{"compound": "hexagonal TiWCo4", "space_group": "P-6m2", "method": "EAM (force field)", "shear modulus (Hill average) [GPa]": 66.00, "Young's modulus (Hill average) [GPa]": 177.4, "elastic constant C11 [GPa]": 292.9, "elastic constant C12 [GPa]": 142.2, "elastic constant C13 [GPa]": 134.8, "elastic constant C33 [GPa]": 296.6}
{"compound": "MnFe2Ni9", "space_group": "P-3m1", "method": "MEAM (force field)", "shear modulus (Hill average) [GPa]": 82.38, "Young's modulus (Hill average) [GPa]": 214.7, "elastic constant C11 [GPa]": 303.9, "elastic constant C12 [GPa]": 126.0, "elastic constant C13 [GPa]": 113.1, "elastic constant C33 [GPa]": 321.4}
{"compound": "trigonal NaLi2Ga3S3Se3", "space_group": "P31m", "method": "MACE-MPA-0 (machine-learned potential)", "shear modulus (Hill average) [GPa]": 20.50, "Young's modulus (Hill average) [GPa]": 53.59, "highest zone-centre vibration of the computed cell [cm⁻¹]": 278.4, "energy of mixing from LiGaSSe and NaGaSSe in the P3m1 structure [meV/atom]": 10.91, "Poisson's ratio (Hill average)": 0.307, "longitudinal speed of sound in a polycrystal [km/s]": 4.178}
{"compound": "rhombohedral In2Ga2AlP5", "space_group": "R3m", "method": "PET-OMAD-S (machine-learned potential)", "shear modulus (Hill average) [GPa]": 36.36, "Young's modulus (Hill average) [GPa]": 93.45, "elastic constant C11 [GPa]": 126.6, "elastic constant C12 [GPa]": 47.74, "elastic constant C13 [GPa]": 40.08, "elastic constant C33 [GPa]": 143.6}
{"compound": "monoclinic Al3InGa2P2Sb4", "space_group": "C2", "method": "PET-MAD-S 1.6 (machine-learned potential)", "shear modulus (Hill average) [GPa]": 31.81, "Young's modulus (Hill average) [GPa]": 80.40, "highest zone-centre vibration of the computed cell [cm⁻¹]": 374.7, "energy of mixing from In2GaPSb2 and Al2GaPSb2 in the I-4m2 structure [meV/atom]": 2.238, "Poisson's ratio (Hill average)": 0.264, "Vickers hardness (empirical estimate) [GPa]": 4.803}
{"compound": "monoclinic SnGe2O6", "space_group": "C2", "method": "MACE-MPA-0 (machine-learned potential)", "shear modulus (Hill average) [GPa]": 16.66, "Young's modulus (Hill average) [GPa]": 41.17, "highest zone-centre vibration of the computed cell [cm⁻¹]": 803.5, "energy of mixing from SnO2 and GeO2 in the P3121 structure [meV/atom]": -11.95, "Poisson's ratio (Hill average)": 0.236, "longitudinal speed of sound in a polycrystal [km/s]": 3.377}
{"compound": "orthorhombic Ca8Bi3SbO2", "space_group": "Amm2", "method": "SevenNet-0 (machine-learned potential)", "shear modulus (Hill average) [GPa]": 20.90, "Young's modulus (Hill average) [GPa]": 53.81, "highest zone-centre vibration of the computed cell [cm⁻¹]": 313.3, "energy of mixing from Ca4Sb2O and Ca4Bi2O in the I4/mmm structure [meV/atom]": 1.390, "Poisson's ratio (Hill average)": 0.287, "longitudinal speed of sound in a polycrystal [km/s]": 3.794}
{"compound": "rhombohedral BeGeAs2", "space_group": "R3m", "method": "SevenNet-l3i5 (machine-learned potential)", "shear modulus (Hill average) [GPa]": 29.37, "Young's modulus (Hill average) [GPa]": 77.72, "elastic constant C11 [GPa]": 109.8, "elastic constant C12 [GPa]": 52.77, "elastic constant C13 [GPa]": 48.07, "elastic constant C33 [GPa]": 144.7}
{"compound": "monoclinic In3Al2GaN6", "space_group": "Cm", "method": "PET-OMAD-S (machine-learned potential)", "shear modulus (Hill average) [GPa]": 70.32, "Young's modulus (Hill average) [GPa]": 183.2, "highest zone-centre vibration of the computed cell [cm⁻¹]": 701.2, "energy of mixing from InGaN2 and InAlN2 in the R3m structure [meV/atom]": -1.685}
{"compound": "SnSiC2", "space_group": "P63mc", "method": "PET-OMat-S (machine-learned potential)", "shear modulus (Hill average) [GPa]": 120.2, "Young's modulus (Hill average) [GPa]": 287.2, "elastic constant C11 [GPa]": 322.1, "elastic constant C12 [GPa]": 83.64, "elastic constant C13 [GPa]": 53.54, "elastic constant C33 [GPa]": 387.6}
{"compound": "orthorhombic GaAlN2", "space_group": "Pmn21", "method": "DFT (PBE)", "shear modulus (Hill average) [GPa]": 112.5, "Young's modulus (Hill average) [GPa]": 280.0, "Poisson's ratio (Hill average)": 0.245, "Vickers hardness (empirical estimate) [GPa]": 16.98, "longitudinal speed of sound in a polycrystal [km/s]": 8.482, "transverse speed of sound in a polycrystal [km/s]": 4.930}
{"compound": "3C-AlN", "method": "PET-OMat-S (machine-learned potential)", "shear modulus (Hill average) [GPa]": 125.3, "Young's modulus (Hill average) [GPa]": 308.1, "elastic constant C11 [GPa]": 289.7, "elastic constant C12 [GPa]": 140.4, "elastic constant C44 [GPa]": 177.2, "Poisson's ratio (Hill average)": 0.230, "experimental value": "AlN (P63mc): shear modulus 137 GPa (ceramic, 298 K); AlN (hexagonal, P63mc): Young's modulus 350 GPa (ceramic); AlN (wurtzite, P63mc): Poisson's ratio 0.239"}
{"compound": "SnGeSi6", "space_group": "Cm", "method": "r2SCAN meta-GGA", "shear modulus (Hill average) [GPa]": 59.22, "Young's modulus (Hill average) [GPa]": 144.0, "energy of mixing from GeSi3 and SnSi3 in the C2/m structure [meV/atom]": 3.306, "Poisson's ratio (Hill average)": 0.216, "Vickers hardness (empirical estimate) [GPa]": 8.942, "longitudinal speed of sound in a polycrystal [km/s]": 6.935}
{"compound": "tetragonal KYCdN2", "space_group": "P-4m2", "method": "r2SCAN meta-GGA", "shear modulus (Hill average) [GPa]": 20.54, "Young's modulus (Hill average) [GPa]": 53.30, "elastic constant C11 [GPa]": 104.2, "elastic constant C12 [GPa]": 59.58, "elastic constant C13 [GPa]": 10.48, "elastic constant C33 [GPa]": 60.41}
{"compound": "trigonal YbMg2SbBi", "space_group": "P3m1", "method": "DFT (PBE)", "remark": "4f levels left out", "shear modulus (Hill average) [GPa]": 25.77, "Young's modulus (Hill average) [GPa]": 63.24, "elastic constant C11 [GPa]": 75.71, "elastic constant C12 [GPa]": 25.38, "elastic constant C13 [GPa]": 20.36}
{"compound": "rhombohedral Sn2SeS3", "space_group": "R-3m", "method": "SevenNet-l3i5 (machine-learned potential)", "shear modulus (Hill average) [GPa]": 17.75, "Young's modulus (Hill average) [GPa]": 45.07, "energy of mixing from SnS2 and SnSe2 in the Fd-3m structure [meV/atom]": 6.112, "Poisson's ratio (Hill average)": 0.270, "longitudinal speed of sound in a polycrystal [km/s]": 3.540, "transverse speed of sound in a polycrystal [km/s]": 1.988}
{"compound": "tetragonal NaLiCl2", "space_group": "P4/mmm", "method": "PET-OMAD-S+D3(BJ) (machine-learned potential)", "shear modulus (Hill average) [GPa]": 21.19, "Young's modulus (Hill average) [GPa]": 52.36, "elastic constant C11 [GPa]": 59.61, "elastic constant C12 [GPa]": 26.42, "elastic constant C13 [GPa]": 12.93, "elastic constant C33 [GPa]": 73.48}
{"compound": "tetragonal Hg2TeSe", "space_group": "P-4m2", "method": "PET-OMAD-S (machine-learned potential)", "shear modulus (Hill average) [GPa]": 12.22, "Young's modulus (Hill average) [GPa]": 33.63, "energy of mixing from HgTe and HgSe in the F-43m structure [meV/atom]": 9.088, "Poisson's ratio (Hill average)": 0.375, "longitudinal speed of sound in a polycrystal [km/s]": 2.775, "transverse speed of sound in a polycrystal [km/s]": 1.240}
{"compound": "rhombohedral In4GaSb5", "space_group": "R3m", "method": "MACE-MPA-0 (machine-learned potential)", "shear modulus (Hill average) [GPa]": 18.22, "Young's modulus (Hill average) [GPa]": 47.77, "elastic constant C11 [GPa]": 71.91, "elastic constant C12 [GPa]": 29.28, "elastic constant C13 [GPa]": 24.15, "elastic constant C33 [GPa]": 79.57}
{"compound": "monoclinic OsFe2NiB4", "space_group": "Pm", "method": "PET-OMat-S (machine-learned potential)", "shear modulus (Hill average) [GPa]": 110.9, "Young's modulus (Hill average) [GPa]": 290.6, "highest zone-centre vibration of the computed cell [cm⁻¹]": 730.0, "energy of mixing from OsFe3B4 and OsNi3B4 in the Pm structure [meV/atom]": -8.170}
{"compound": "rhombohedral ScGaAlInO6", "space_group": "R3", "method": "MACE-MPA-0 (machine-learned potential)", "shear modulus (Hill average) [GPa]": 84.12, "Young's modulus (Hill average) [GPa]": 219.1, "elastic constant C11 [GPa]": 322.9, "elastic constant C12 [GPa]": 150.2, "elastic constant C13 [GPa]": 114.9, "elastic constant C33 [GPa]": 272.4}
{"compound": "monoclinic Zr2Ti2GaAl3", "space_group": "P2/m", "method": "MACE-MPA-0 (machine-learned potential)", "shear modulus (Hill average) [GPa]": 61.27, "Young's modulus (Hill average) [GPa]": 155.5, "highest zone-centre vibration of the computed cell [cm⁻¹]": 301.2, "energy of mixing from Ti4GaAl3 and Zr4GaAl3 in the Pmmm structure [meV/atom]": 42.45}
{"compound": "monoclinic CsRb3Se6", "space_group": "Cm", "method": "MACE-MPA-0 (machine-learned potential)", "remark": "doubtful: it relaxed to a cell whose proportions differ from the given one's by over 8%", "shear modulus (Hill average) [GPa]": 6.42, "Young's modulus (Hill average) [GPa]": 16.49, "highest zone-centre vibration of the computed cell [cm⁻¹]": 232.8, "energy of mixing from Rb2Se3 and Cs2Se3 in the Cmc21 structure [meV/atom]": 0.748, "Poisson's ratio (Hill average)": 0.285, "longitudinal speed of sound in a polycrystal [km/s]": 2.360}
{"compound": "Mg2AlIn", "space_group": "P2/m", "method": "PET-MAD-S 1.6 (machine-learned potential)", "shear modulus (Hill average) [GPa]": 25.11, "Young's modulus (Hill average) [GPa]": 64.62, "energy of mixing from MgAl and MgIn in the R-3m structure [meV/atom]": 19.80, "Poisson's ratio (Hill average)": 0.287, "longitudinal speed of sound in a polycrystal [km/s]": 4.707, "transverse speed of sound in a polycrystal [km/s]": 2.574}